zinc sulfide (ZnS) (#156), +0.8% biaxial strain in the (0001) plane | SevenNet-l3i5 (machine-learned potential) | energy relative to the unstrained cell 1.101 meV/atom | mean in-plane stress, positive in tension 1.074 GPa
As2TeSeCl2 (#2) | rVV10 | bulk modulus 28 GPa
Hf4GeC3 (#221) | DFT-r2SCAN | longitudinal speed of sound in a polycrystal 5.756 km/s | transverse speed of sound in a polycrystal 3.493 km/s | elastic Debye temperature 473.4 K
Mg2WO5 (Cmcm) | DFT-r2SCAN | computed band gap 2.85 eV